Simulation summary

crystal & space group & method & mean bond length at the Ca site for 7-fold coordination [Å] \\
\hline
PtCa$_2$Si & P2$_1$/m & PBEsol & 3.131 \\